Relaxed structures from a DFT study of Ge on Al's site near the interface of amorphous Al2O3 on amorphous InGa3Zn2O8

They can include metastable forms and reference structures, such as a clean host or a free molecule. Learned potentials proposed many of the starting structures, and made any amorphous part.

A periodic cell (Al51Ga30GeIn10O158Zn20, net moment 1 μB), relaxed in r2SCAN:
270
Lattice="11 0 0 0 11 0 0 0 25.3497" pbc="T T T"
Ga 8.356 3.919 0.227
O 7.867 9.384 0.204
O 0.275 9.907 0.274
In 2.5 3.905 0.447
Zn 7.579 0.341 0.722
Zn 3.594 0.673 0.685
O 5.587 7.194 0.688
Ga 9.58 9.091 0.922
Ga 5.529 5.234 0.956
Ga 3.438 7.351 0.992
O 3.674 5.476 1.147
O 8.949 5.478 1.133
O 5.782 3.195 1.202
O 1.514 7.733 1.181
In 10.987 6.194 1.253
O 8.968 2.829 1.598
O 2.984 2.284 1.67
Zn 10.912 2.858 1.706
O 3.288 10.083 1.706
O 0.35 0.978 1.768
Zn 1.431 9.71 1.902
O 8.979 10.559 2.12
O 6.265 0.351 2.169
O 0.799 4.452 2.301
O 9.861 7.8 2.318
Ga 6.029 2.095 2.616
O 6.003 5.513 2.785
Zn 8.294 6.403 2.75
O 3.931 7.814 2.772
O 7.248 8.005 3.059
Ga 10.273 0.371 3.174
Zn 8.697 3.668 3.28
Ga 5.622 7.287 3.334
Ga 3.849 9.848 3.431
Ga 2.816 2.005 3.454
In 7.284 10.017 3.465
O 0.371 9.825 3.598
O 0.941 6.711 3.831
O 4.638 2.538 3.858
O 7.274 2.456 3.93
Zn 4.775 4.576 3.901
Ga 10.701 8.064 3.958
O 2.861 0.329 4.109
Ga 1.263 4.806 4.061
O 9.997 1.888 4.256
O 8.722 5.25 4.288
Zn 2.784 7.13 4.304
O 5.416 9.754 4.38
O 1.746 2.945 4.569
O 3.101 5.213 4.661
O 8.688 10.692 4.899
O 2.955 8.898 5.029
Zn 1.605 10.326 5.118
Ga 8.306 1.533 5.204
O 5.179 7.21 5.159
Ga 5.476 2.446 5.561
O 5.897 4.256 5.611
O 10.055 8.003 5.648
Zn 10.7 2.918 5.847
O 0.517 4.711 5.807
Ga 4.629 8.844 5.96
O 6.646 1.132 6.085
In 7.818 4.995 6.196
Zn 4.816 5.848 6.41
O 8.748 2.878 6.494
In 2.441 3.877 6.518
Zn 10.754 6.326 6.604
O 4.028 2.421 6.728
In 9.133 9.585 6.686
O 0.587 10.297 6.705
O 4.545 10.439 6.984
O 7.098 9.158 7.192
O 0.95 2.467 7.421
Ga 6.326 10.813 7.376
O 9.193 5.738 7.495
O 1.33 7.042 7.512
O 6.332 5.987 7.649
Zn 1.571 0.624 7.677
O 3.652 5.082 7.75
O 4.239 8.031 7.763
Ga 0.865 8.748 7.786
O 8.834 0.267 8.066
Ga 4.436 1.914 8.443
In 8.035 2.235 8.48
O 10.124 8.896 8.504
O 6.121 1.167 8.69
Zn 2.918 6.715 8.685
Ga 3.879 9.765 8.658
In 6.204 7.814 8.754
O 3.137 0.722 8.875
Ga 5.454 4.819 8.949
O 2.065 9.461 8.936
Ga 0.362 2.709 9.186
O 7.131 3.997 9.153
Zn 8.772 5.146 9.259
O 9.661 3.233 9.562
O 5.494 9.687 9.63
O 0.236 0.868 9.737
O 4.495 3.279 9.671
O 1.598 3.92 9.849
Ga 9.584 10.914 9.767
Ga 9.518 7.912 9.931
O 4.869 6.3 9.95
O 7.797 7.302 9.982
Zn 1.891 10.997 10.312
O 10.098 6.243 10.378
Zn 6.309 0.232 10.547
O 8.206 0.993 10.568
O 2.213 6.918 10.678
Ga 3.081 3.319 10.829
O 9.789 9.47 11.019
In 0.791 5.423 11.141
O 2.994 9.819 11.334
O 2.447 1.72 11.526
In 9.127 2.603 11.644
Zn 7.792 6.309 11.719
Ga 4.366 6.395 11.727
Ga 2.199 8.322 11.924
O 5.33 1.03 12.049
O 3.491 4.674 12.044
O 10.956 3.619 12.098
O 8.194 4.468 12.144
O 6.034 6.896 12.414
Zn 3.689 0.174 12.503
O 10.276 1.095 12.824
Ga 1.07 1.436 12.762
Ga 9.827 9.086 12.856
O 3.488 7.494 13.011
O 8.484 7.81 13
O 0.625 8.325 13.013
O 0.704 5.671 13.319
Ga 6.188 1.847 13.407
O 1.983 0.017 13.524
Ga 6.717 8.235 13.525
O 8.032 2.136 13.65
O 5.975 3.662 13.68
Zn 4.119 4.148 13.746
Al 7.784 4.093 13.806
O 6.569 10.031 13.786
Ge 0.173 4.074 13.851
O 1.364 2.746 14.01
Al 0.739 7.108 14.323
O 9.72 10.023 14.446
Ga 9.437 0.936 14.579
O 9.553 4.058 14.602
O 7.505 5.585 14.806
Al 3.779 7.522 14.826
O 4.216 5.707 15.019
O 5.527 1.357 15.126
O 5.786 7.611 15.107
O 3.422 9.309 15.131
Al 2.054 10.464 15.167
O 2.127 6.841 15.31
Al 6.484 10.835 15.322
O 10.353 7.28 15.355
O 3.31 3.429 15.502
Al 5.887 5.793 15.633
Al 8.781 6.502 15.736
Al 1.523 2.518 15.827
O 0.868 4.324 15.761
O 8.08 0.373 15.918
O 10.566 1.94 15.869
Al 2.588 5.154 15.853
Al 9.975 9.006 15.962
O 0.713 9.653 16.044
O 2.327 0.962 16.05
O 8.297 8.222 16.107
Al 4.82 2.697 16.164
Al 9.811 3.548 16.42
O 5.84 4.132 16.493
O 5.78 9.803 16.538
Al 6.629 8.217 16.757
Al 4.119 9.354 16.782
O 9.04 5.181 16.93
O 8.136 2.874 16.957
O 4.125 7.638 17.048
O 6.747 6.371 17.185
Al 7.359 4.435 17.377
Al 8.028 1.207 17.485
O 2.641 5.297 17.602
O 4.384 1.954 17.666
O 2.948 10.208 17.652
O 1.627 2.609 17.753
Al 1.202 9.633 17.782
Al 2.763 1.036 17.922
O 10.274 9.136 18.111
O 10.403 3.483 18.193
Al 2.935 6.973 18.157
O 1.481 7.963 18.234
O 6.609 0.617 18.341
Al 1.298 4.35 18.401
O 9.45 0.837 18.473
Al 0.008 1.821 18.536
O 6.935 8.54 18.484
O 0.987 0.244 18.569
O 0.212 5.737 18.589
Al 9.551 5.071 18.965
Al 7.337 6.841 18.952
Al 10.841 7.446 18.963
O 7.605 4.785 19.095
O 9.086 6.876 19.083
Al 5.216 1.562 19.219
Al 9.548 10.272 19.347
Al 6.457 10.056 19.418
O 4.784 9.36 19.619
O 3.467 0.953 19.674
O 3.537 6.794 19.784
O 6.054 2.908 20.134
O 1.98 4.256 20.098
O 6.036 6.438 20.09
O 0.567 1.927 20.24
O 8.058 10.124 20.227
Al 1.085 0.176 20.475
Al 6.223 4.697 20.54
O 5.777 0.459 20.626
Al 4.985 7.841 20.621
O 2.183 9.755 20.579
O 9.882 4.708 20.681
O 0.276 7.503 20.681
Al 3.866 10.479 20.678
O 10.538 10.349 20.768
Al 3.033 5.508 20.856
Al 1.392 3.036 21.273
O 4.456 4.596 21.392
Al 6.657 1.804 21.494
Al 1.812 8.171 21.54
O 6.348 8.628 21.538
Al 0.131 5.838 21.56
O 3.68 8.226 21.873
Al 7.704 9.597 21.89
O 8.337 2.357 21.962
O 7.27 4.888 22.031
O 1.888 6.269 21.95
Al 8.952 4.219 22.147
O 1.099 0.434 22.266
O 2.773 2.457 22.266
O 0.499 3.997 22.41
O 3.995 10.937 22.484
Al 10.714 10.203 22.594
Al 4.214 3.4 22.68
O 9.187 9.071 22.711
O 7.185 0.129 22.832
O 5.704 2.464 22.847
O 9.849 6.044 22.77
O 0.906 8.855 23.033
Al 2.569 0.832 23.057
Al 6.647 5.779 23.444
O 5.075 6.402 23.375
Al 8.536 1.395 23.469
Al 4.286 7.92 23.477
Al 5.458 10.822 23.526
Al 9.317 7.488 23.553
O 10.029 0.493 23.87
O 9.315 3.755 23.936
O 7.643 7.131 24.03
Al 0.081 3.972 24.088
O 5.469 9.151 24.115
O 4.099 3.503 24.435
O 2.957 8.029 24.625
O 2.148 0.556 24.705
Al 5.752 2.603 24.777
O 6.687 4.595 24.822
Al 1.129 8.404 24.782
O 5.157 0.876 24.898
O 7.573 1.924 24.866
O 0.962 5.179 24.996
O 10.342 7.715 24.982
O 0.553 2.6 25.092
Al 6.649 8.213 25.067
Al 0.444 0.759 25.248

A periodic cell (Al51Ga30GeIn10O158Zn20, charge +1), relaxed in r2SCAN:
270
Lattice="11 0 0 0 11 0 0 0 25.3497" pbc="T T T"
Ga 8.352 3.904 0.225
O 7.858 9.38 0.216
O 0.27 9.906 0.278
In 2.505 3.905 0.431
Zn 7.553 0.329 0.71
Zn 3.591 0.679 0.677
O 5.599 7.198 0.722
Ga 9.575 9.091 0.922
Ga 5.533 5.236 0.953
Ga 3.428 7.343 0.994
O 8.937 5.464 1.149
O 5.785 3.193 1.203
O 3.676 5.471 1.154
In 10.971 6.191 1.239
O 1.505 7.726 1.187
O 8.967 2.822 1.609
O 2.981 2.292 1.671
Zn 10.913 2.869 1.692
O 3.282 10.103 1.72
O 0.353 0.988 1.759
Zn 1.432 9.701 1.894
O 8.973 10.554 2.132
O 6.263 0.353 2.179
O 0.773 4.465 2.319
O 9.856 7.796 2.322
Ga 6.029 2.097 2.616
O 6.003 5.509 2.79
Zn 8.291 6.408 2.755
O 3.92 7.821 2.773
Ga 10.28 0.378 3.15
O 7.249 8 3.101
Zn 8.674 3.688 3.264
Ga 5.612 7.286 3.316
Ga 3.845 9.864 3.439
Ga 2.811 2.011 3.451
In 7.279 10.014 3.466
O 0.366 9.829 3.592
O 4.636 2.546 3.859
O 7.267 2.46 3.944
Zn 4.763 4.58 3.891
O 0.94 6.72 3.872
Ga 10.698 8.071 3.957
O 2.859 0.345 4.127
Ga 1.254 4.816 4.068
O 10.004 1.858 4.272
O 8.722 5.248 4.299
Zn 2.788 7.136 4.311
O 5.409 9.774 4.394
O 1.741 2.947 4.575
O 3.099 5.21 4.671
O 8.649 10.686 4.928
O 2.941 8.911 5.034
Zn 1.589 10.339 5.109
Ga 8.312 1.532 5.204
O 5.152 7.221 5.151
Ga 5.49 2.461 5.55
O 5.902 4.271 5.614
O 10.049 8.012 5.648
Zn 10.718 2.905 5.834
O 0.521 4.703 5.823
Ga 4.611 8.853 5.958
O 6.657 1.163 6.118
In 7.817 4.993 6.2
Zn 4.811 5.858 6.401
O 8.765 2.875 6.497
In 2.45 3.873 6.508
Zn 10.748 6.329 6.588
O 4.048 2.437 6.728
In 9.129 9.588 6.689
O 0.564 10.305 6.69
O 4.535 10.446 6.988
O 7.099 9.175 7.215
O 0.965 2.453 7.425
Ga 6.312 10.82 7.369
O 9.189 5.748 7.491
O 1.329 7.049 7.49
Zn 1.566 0.598 7.697
O 3.647 5.089 7.745
O 6.319 6.006 7.651
O 4.224 8.042 7.775
Ga 0.858 8.75 7.76
O 8.861 0.271 8.076
Ga 4.447 1.925 8.441
In 8.037 2.224 8.468
O 10.123 8.881 8.487
O 6.125 1.165 8.698
Zn 2.901 6.715 8.684
Ga 3.872 9.777 8.663
In 6.189 7.827 8.758
O 3.146 0.744 8.881
Ga 5.444 4.83 8.935
O 2.042 9.522 8.889
O 7.124 3.993 9.099
Ga 0.365 2.714 9.179
Zn 8.764 5.135 9.246
O 9.661 3.227 9.551
O 5.484 9.694 9.636
O 0.242 0.88 9.74
O 4.496 3.293 9.664
O 1.592 3.929 9.843
Ga 9.593 10.927 9.777
Ga 9.508 7.917 9.915
O 4.857 6.301 9.956
O 7.783 7.333 9.979
Zn 1.904 0.025 10.321
O 10.054 6.239 10.385
Zn 6.307 0.233 10.548
O 8.21 0.998 10.566
O 2.124 6.938 10.62
Ga 3.079 3.332 10.821
O 9.799 9.477 10.999
In 0.761 5.425 11.136
O 2.991 9.81 11.306
O 2.45 1.731 11.514
In 9.14 2.598 11.647
Zn 7.845 6.317 11.714
Ga 4.433 6.372 11.75
Ga 2.203 8.302 11.893
O 5.328 1.022 12.043
O 3.503 4.678 12.037
O 10.962 3.619 12.091
O 8.2 4.461 12.12
O 6.082 6.883 12.419
Zn 3.699 0.147 12.5
O 10.289 1.088 12.804
Ga 1.082 1.442 12.761
Ga 9.849 9.1 12.845
O 3.506 7.485 12.969
O 8.511 7.823 12.977
O 0.636 8.33 12.994
O 0.687 5.682 13.299
Ga 6.191 1.845 13.397
O 1.995 0.017 13.506
Ga 6.748 8.236 13.53
O 8.038 2.131 13.624
O 5.98 3.662 13.647
Zn 4.119 4.135 13.744
Al 7.787 4.099 13.788
O 6.582 10.034 13.769
Ge 0.18 4.082 13.853
O 1.377 2.754 13.996
Al 0.736 7.116 14.312
O 9.73 10.028 14.434
Ga 9.442 0.936 14.57
O 9.552 4.051 14.584
O 7.513 5.593 14.784
Al 3.787 7.523 14.8
O 4.225 5.709 14.994
O 5.532 1.358 15.111
O 5.79 7.615 15.089
O 3.431 9.309 15.103
Al 2.061 10.465 15.156
O 2.137 6.844 15.276
O 10.354 7.283 15.348
Al 6.491 10.835 15.31
O 3.317 3.432 15.491
Al 5.894 5.796 15.618
O 0.875 4.333 15.732
Al 8.781 6.504 15.735
O 10.569 1.943 15.844
Al 1.53 2.522 15.817
Al 2.596 5.162 15.838
O 8.086 0.375 15.904
O 2.332 0.965 16.033
Al 9.978 9.009 15.961
O 0.721 9.652 16.027
O 8.294 8.228 16.085
Al 4.825 2.696 16.158
Al 9.802 3.541 16.411
O 5.847 4.133 16.471
O 5.783 9.803 16.522
Al 6.631 8.219 16.748
Al 4.123 9.352 16.761
O 8.132 2.869 16.946
O 9.04 5.175 16.915
O 4.128 7.637 17.03
O 6.755 6.373 17.167
Al 7.36 4.433 17.369
Al 8.03 1.203 17.478
O 2.642 5.301 17.586
O 2.952 10.208 17.63
O 4.388 1.956 17.657
O 1.628 2.612 17.738
Al 1.206 9.633 17.768
Al 2.767 1.035 17.911
Al 2.941 6.975 18.149
O 10.274 9.137 18.087
O 10.401 3.477 18.179
O 1.483 7.963 18.221
O 6.61 0.615 18.331
Al 1.308 4.35 18.396
O 9.453 0.831 18.462
Al 0.01 1.819 18.532
O 6.937 8.54 18.473
O 0.994 0.243 18.557
O 0.216 5.731 18.581
Al 7.34 6.841 18.943
Al 9.554 5.068 18.958
Al 10.846 7.442 18.951
O 7.605 4.787 19.084
O 9.091 6.875 19.064
Al 5.218 1.564 19.213
Al 9.546 10.265 19.337
Al 6.459 10.059 19.406
O 4.79 9.359 19.618
O 3.471 0.951 19.663
O 3.54 6.793 19.775
O 6.052 2.912 20.13
O 1.988 4.252 20.091
O 6.041 6.441 20.084
O 0.573 1.924 20.232
O 8.057 10.114 20.221
Al 1.088 0.172 20.467
Al 6.224 4.701 20.536
O 5.782 0.461 20.621
Al 4.987 7.841 20.619
O 2.189 9.753 20.575
O 9.88 4.709 20.675
O 0.277 7.504 20.67
Al 3.871 10.482 20.673
O 10.54 10.343 20.756
Al 3.035 5.51 20.851
Al 1.395 3.035 21.267
O 4.46 4.605 21.398
Al 6.656 1.809 21.49
Al 1.813 8.168 21.533
Al 0.129 5.84 21.551
O 6.344 8.62 21.552
O 1.884 6.266 21.943
O 3.68 8.211 21.873
Al 7.702 9.593 21.886
O 8.337 2.356 21.963
O 7.27 4.889 22.029
Al 8.953 4.219 22.144
O 1.098 0.429 22.26
O 2.775 2.455 22.262
O 0.497 3.993 22.403
O 3.997 10.934 22.481
Al 10.714 10.198 22.584
Al 4.215 3.399 22.675
O 9.187 9.071 22.709
O 7.187 0.123 22.836
O 5.704 2.462 22.846
O 9.853 6.043 22.768
Al 2.568 0.828 23.049
O 0.905 8.851 23.031
Al 6.648 5.776 23.444
O 5.075 6.401 23.415
Al 8.534 1.386 23.465
Al 9.316 7.487 23.547
Al 4.281 7.919 23.48
Al 5.458 10.816 23.525
O 10.031 0.491 23.869
O 9.315 3.761 23.939
O 7.645 7.127 24.035
Al 0.081 3.974 24.08
O 5.462 9.149 24.125
O 4.101 3.498 24.433
O 2.953 8.028 24.633
O 2.147 0.555 24.7
Al 5.754 2.603 24.773
O 6.687 4.589 24.824
Al 1.124 8.401 24.779
O 5.166 0.872 24.903
O 7.578 1.925 24.868
O 0.962 5.177 24.998
O 10.336 7.713 24.985
O 0.556 2.604 25.089
Al 6.644 8.206 25.067
Al 0.441 0.759 25.236

A periodic cell (Al51Ga30GeIn10O158Zn20, charge +1), relaxed in HSE06:
270
Lattice="11 0 0 0 11 0 0 0 25.3497" pbc="T T T"
Ga 8.363 3.942 0.219
O 7.861 9.368 0.211
O 0.268 9.905 0.276
In 2.524 3.903 0.407
Zn 7.527 0.307 0.697
Zn 3.578 0.685 0.671
O 5.595 7.202 0.668
Ga 5.537 5.247 0.938
Ga 9.576 9.087 0.92
Ga 3.446 7.344 0.968
O 3.682 5.474 1.109
O 8.946 5.497 1.133
O 5.791 3.191 1.195
In 10.978 6.197 1.227
O 1.516 7.721 1.162
O 8.975 2.865 1.596
O 0.335 0.998 1.736
O 2.966 2.308 1.67
Zn 10.923 2.885 1.66
O 3.274 10.124 1.742
Zn 1.432 9.689 1.884
O 8.972 10.543 2.139
O 6.276 0.359 2.193
O 0.743 4.488 2.333
O 9.873 7.801 2.32
Ga 6.042 2.103 2.613
O 3.934 7.822 2.742
O 5.987 5.528 2.769
Zn 8.299 6.42 2.754
Ga 10.281 0.388 3.128
O 7.244 8.01 3.084
Zn 8.67 3.682 3.271
Ga 5.613 7.3 3.321
Ga 3.849 9.89 3.45
Ga 2.822 2.025 3.454
In 7.284 10.013 3.466
O 0.366 9.843 3.588
O 7.274 2.454 3.943
O 4.648 2.555 3.853
Zn 4.774 4.59 3.894
O 0.942 6.74 3.885
Ga 10.7 8.086 3.959
O 2.868 0.366 4.14
Ga 1.256 4.833 4.068
O 9.999 1.835 4.283
O 8.691 5.25 4.297
Zn 2.799 7.144 4.271
O 5.417 9.755 4.383
O 1.753 2.965 4.571
O 3.1 5.219 4.658
O 2.953 8.918 5.006
O 8.61 10.677 4.956
O 5.144 7.217 5.145
Zn 1.593 10.332 5.103
Ga 8.303 1.524 5.211
Ga 5.479 2.467 5.553
O 5.903 4.272 5.613
O 10.039 8.034 5.644
Zn 10.702 2.919 5.846
O 0.522 4.71 5.815
Ga 4.607 8.846 5.949
O 6.64 1.173 6.12
In 7.809 4.982 6.194
Zn 4.808 5.862 6.416
O 8.753 2.864 6.502
In 2.443 3.878 6.497
Zn 10.744 6.341 6.589
O 4.045 2.452 6.733
In 9.113 9.584 6.705
O 0.599 10.304 6.707
O 4.539 10.433 6.979
O 7.099 9.183 7.244
O 0.959 2.485 7.442
Ga 6.305 10.824 7.365
O 9.179 5.726 7.47
O 1.301 7.067 7.519
Zn 1.534 0.625 7.723
O 3.62 5.09 7.736
O 6.308 6.001 7.666
O 4.226 8.037 7.763
Ga 0.854 8.768 7.797
O 8.865 0.277 8.088
Ga 4.44 1.925 8.44
In 8.037 2.221 8.483
O 10.111 8.887 8.498
Ga 3.872 9.77 8.647
O 6.119 1.162 8.698
Zn 2.881 6.711 8.687
In 6.176 7.824 8.767
O 3.146 0.734 8.866
O 2.06 9.495 8.929
Ga 5.44 4.829 8.951
O 7.116 3.983 9.092
Ga 0.361 2.723 9.2
Zn 8.759 5.138 9.234
O 9.654 3.22 9.567
O 5.468 9.689 9.635
O 0.255 0.874 9.719
O 4.471 3.294 9.657
Ga 9.597 10.938 9.789
O 1.574 3.927 9.894
Ga 9.488 7.923 9.926
O 4.851 6.295 9.969
O 7.774 7.315 9.975
Zn 1.935 0.029 10.332
O 10.052 6.248 10.378
Zn 6.296 0.237 10.554
O 8.219 1.008 10.576
O 2.126 6.912 10.663
Ga 3.074 3.33 10.843
O 9.779 9.478 11.01
In 0.732 5.43 11.16
O 2.969 9.802 11.358
O 2.442 1.726 11.532
In 9.137 2.602 11.67
Zn 7.818 6.318 11.737
Ga 4.417 6.368 11.762
Ga 2.198 8.285 11.924
O 5.34 1.006 12.077
O 10.932 3.64 12.119
O 8.183 4.454 12.142
O 3.539 4.659 12.053
O 6.06 6.897 12.431
Zn 3.715 0.115 12.541
O 10.304 1.098 12.825
Ga 1.1 1.425 12.805
Ga 9.84 9.086 12.857
O 3.498 7.47 13
O 8.49 7.83 12.984
O 0.621 8.314 13.009
O 0.689 5.673 13.322
Ga 6.203 1.828 13.431
O 2.015 0.019 13.559
O 8.047 2.119 13.637
Ga 6.733 8.233 13.554
O 5.993 3.64 13.69
Zn 4.142 4.138 13.769
Al 7.789 4.091 13.812
O 6.567 10.026 13.807
Ge 0.172 4.08 13.875
O 1.371 2.762 14.012
Al 0.732 7.106 14.33
O 9.724 10.024 14.441
Ga 9.442 0.934 14.584
O 9.55 4.048 14.608
O 7.513 5.584 14.811
Al 3.783 7.513 14.836
O 4.225 5.704 15.024
O 5.535 1.348 15.139
O 5.796 7.604 15.118
O 3.439 9.299 15.132
Al 2.076 10.458 15.204
O 2.131 6.83 15.295
Al 6.489 10.824 15.346
O 10.342 7.276 15.354
O 3.32 3.428 15.508
Al 5.895 5.792 15.645
O 0.876 4.329 15.747
Al 1.524 2.526 15.833
Al 8.772 6.498 15.765
O 8.084 0.374 15.922
O 10.566 1.944 15.855
Al 2.594 5.15 15.855
Al 9.978 9.001 15.957
O 0.713 9.643 16.04
O 2.325 0.974 16.055
O 8.301 8.224 16.114
Al 4.825 2.692 16.18
Al 9.797 3.531 16.429
O 5.846 4.129 16.498
O 5.785 9.786 16.552
Al 6.64 8.211 16.776
Al 4.127 9.335 16.797
O 9.041 5.165 16.937
O 8.133 2.863 16.971
O 4.114 7.619 17.038
O 6.766 6.365 17.185
Al 7.362 4.425 17.384
Al 8.024 1.194 17.5
O 2.631 5.291 17.6
O 2.929 10.203 17.614
O 4.388 1.943 17.672
O 1.625 2.609 17.753
Al 1.192 9.624 17.781
Al 2.764 1.031 17.921
O 10.28 9.132 18.108
O 10.408 3.479 18.192
Al 2.925 6.963 18.153
O 1.478 7.958 18.238
O 6.615 0.597 18.358
Al 1.297 4.345 18.405
O 9.465 0.837 18.459
Al 0.017 1.819 18.536
O 6.93 8.515 18.506
O 0.99 0.238 18.567
O 0.215 5.73 18.599
Al 9.555 5.066 18.967
Al 7.341 6.821 18.965
Al 10.841 7.439 18.967
O 7.601 4.783 19.099
O 9.09 6.865 19.078
Al 5.225 1.534 19.219
Al 9.567 10.28 19.336
Al 6.456 10.013 19.476
O 4.752 9.357 19.576
O 3.468 0.934 19.667
O 3.545 6.778 19.771
O 6.055 2.892 20.139
O 1.987 4.253 20.098
O 6.04 6.426 20.106
O 0.58 1.923 20.236
O 8.085 10.151 20.217
Al 1.093 0.172 20.469
Al 6.222 4.683 20.544
O 5.773 0.443 20.637
Al 4.975 7.838 20.581
O 2.179 9.747 20.581
O 9.88 4.703 20.683
O 0.274 7.495 20.683
Al 3.861 10.462 20.67
O 10.549 10.344 20.76
Al 3.042 5.503 20.854
Al 1.401 3.033 21.267
O 4.459 4.584 21.399
O 6.352 8.702 21.421
Al 6.666 1.792 21.49
Al 1.809 8.164 21.531
Al 0.138 5.829 21.552
O 1.895 6.27 21.939
O 3.689 8.225 21.851
Al 7.722 9.616 21.87
O 8.34 2.357 21.965
O 7.271 4.877 22.034
Al 8.952 4.213 22.143
O 1.095 0.43 22.26
O 2.773 2.448 22.265
O 0.51 3.998 22.4
O 3.988 10.931 22.478
Al 10.719 10.2 22.581
Al 4.225 3.372 22.667
O 9.19 9.072 22.7
O 7.198 0.131 22.824
O 5.706 2.431 22.848
O 9.867 6.037 22.773
Al 2.564 0.822 23.045
O 0.905 8.851 23.029
Al 6.651 5.779 23.434
O 5.092 6.426 23.365
Al 8.54 1.396 23.466
Al 9.331 7.489 23.535
Al 4.286 7.933 23.459
Al 5.462 10.836 23.498
O 10.031 0.491 23.863
O 9.32 3.756 23.935
O 7.652 7.136 23.997
Al 0.085 3.972 24.071
O 5.491 9.155 24.066
O 4.114 3.484 24.422
O 2.967 8.049 24.62
O 2.143 0.551 24.693
Al 5.762 2.584 24.774
O 6.695 4.609 24.825
Al 1.128 8.409 24.772
O 5.169 0.855 24.904
O 7.577 1.913 24.866
O 0.968 5.157 25.007
O 10.341 7.718 24.976
Al 6.651 8.208 25.03
O 0.562 2.6 25.069
Al 0.437 0.759 25.224
